Compound & Space group & System & Functional & Remark & Ballistic conductance per area (across the (111) plane) [×10¹⁵ S/m²] \\
\hline
Y₃AlC₃ & Pmma, orthorhombic & r2SCAN-optimized geometry with lattice parameters b < a < c & GGA-PBEsol & without dispersion, so weakly bound layers or chains may lie too far apart & 0.353 \\